AlB3P4 (space group #215) was studied in AM05, where its calculated band gap equals 0.89 eV.
A freestanding sheet of Cl6Mg2Zn (space group #12) (thickness of 2 layers) was studied in HSE06@PBE, where its calculated band gap equals 6.37 eV.
Within r²SCAN+D3(BJ), an As-on-S substitution (AsS) in Ga4SSe3 (space group #156) (1-in-4 replacement) (remark: doubtful: it includes the strain energy of another functional's geometry) is found to have a substitution energy of 1.80 eV.
AsGa6P3Sb2 (space group #1) was studied in r²SCAN+D3(BJ) (remark: doubtful: it includes the strain energy of another functional's geometry), where its energy of mixing from Ga3As2Sb and Ga3P2Sb in the Imm2 structure equals 1.336 meV/atom.
Within PBE, HfZr (space group #166) is found to have a lowest optical phonon at the zone centre (negative if imaginary) of 64.26 cm⁻¹.
Within PBEsol, a CLaLuO(11-20) slab (space group #160) (5.3 Å thick layer) is found to have a mean distance to the nearest neighbour of 2.238 Å, a distance between the film's outermost nuclei of 3.859 Å and a shortest distance between two atoms of 2.108 Å.
Within r2SCAN, a neutral N vacancy (site 7 of 8) in SnGe5N8 (space group Pm) (28-atom cell, from the pure elements) (remark: doubtful: it includes the strain energy of another functional's geometry) is found to have a defect formation energy of 2.71 eV.
A freestanding sheet of alpha-GeSe (1-layer slab) was studied in rev-vdW-DF2 (remark: doubtful), where its cleavage energy equals 0.46 J/m2.
Within r2SCAN, C6Si2TiW3 (space group #157) is found to have a density of 8.330 g/cm³, a mean distance to the nearest neighbour of 1.949 Å, a lattice constant a of 5.548 Å, a lattice constant c of 5.441 Å, a mean distance from Si to its 4 nearest neighbours of 1.876 Å and a mean distance from Ti to its 4 nearest neighbours of 2.093 Å.
Within HSE06, a (11-20) slab of In2PSb (parent-cubic {110} orientation, thickness of about 9 Å, with replacement of the outermost antimony by arsenic) is found to have an electron affinity of 3.94 eV.
Within PBE, a CGeSiSn(11-20) slab (space group #160) (5.6 Å thick layer) is found to have a density of states within about 0.2 eV of the Fermi level of 0.423 states/eV per atom.
Within rev-vdW-DF2, Ta substituting for Nb (site 2 of 2) in Nb2WMoS8 (space group Pmm2) (1 in 4) (remark: doubtful: the cells may differ in a second way, such as a distortion that only some of them made, so their differences needn't come from the stated change) is found to have a density of states within about 0.4 eV of the Fermi level of 0.370 states/eV per atom.
Within SevenNet-l3i5 (machine-learned potential), a neutral Ti-on-W antisite defect (TiW) in CuTiW (space group #156) (27-atom simulation cell, with respect to the elemental phases) is found to have a defect formation energy of -0.22 eV.
Within PBEsol, an AgIO4(100) slab (space group #121) (10.4 Å thick layer) is found to have an ionization energy of 6.78 eV.
The (10-10) surface of K2ClBr (space group R-3m) (7.6 Å film) was studied in HSE06@PBE, where its calculated smallest direct gap equals 3.824 eV.
The (11-20) surface of In2S3 (space group R-3) (9.7 Å film) was studied in LDA, where its mean distance to the nearest neighbour equals 2.455 Å, its distance between the film's outermost nuclei equals 9.559 Å and its shortest distance between two atoms equals 2.359 Å.
Within PBEsol, a tetragonal O2Zr(100) slab (7.2 Å thick layer) is found to have a mean distance to the nearest neighbour of 2.007 Å, a distance between the film's outermost nuclei of 5.667 Å and a shortest distance between two atoms of 1.989 Å.
The (100) surface of Nb2CTe (space group Imm2) (9.6 Å film) was studied in PBE, where its surface energy equals 0.75 J/m2.
GeO8Si3 (space group #5) was studied in LDA, where its lattice constant a equals 6.949 Å, its lattice constant b equals 6.938 Å and its lattice constant c equals 6.823 Å.
A neutral missing Li atom (VLi) in Ba3H12Li2Na2Sr (space group #115) (40-atom simulation cell, with respect to the elemental phases) was studied in SevenNet-0 (machine-learned potential), where its defect formation energy equals 1.97 eV.
Ga substituting for Sn (site 3 of 6) in Sn6C5Ge (space group P3m1) (5.56% Ga) was studied in rVV10, where its density of states within about 0.4 eV of the Fermi level equals 0.100 states/eV per atom.
Within r²SCAN+D4, a MgS2(11-20) slab (space group #166) (4.0 Å thick layer) (remark: doubtful: it includes the strain energy of another functional's geometry) is found to have a surface energy of 0.62 J/m2.
A S-on-N substitution (SN) (next to 1 Ge and 3 Si) in GeN4Si2 (space group #74) (1-in-16 replacement) was studied in AM05, where its calculated widest gap near the Fermi level equals 1.080 eV and its calculated gap between filled and empty levels equals 0.000 eV.
The (0001) surface of C40 TaSi2 (space group P6422) (8.7 Å film) was studied in vdW-DF2, where its density of states within about 0.2 eV of the Fermi level equals 0.776 states/eV per atom.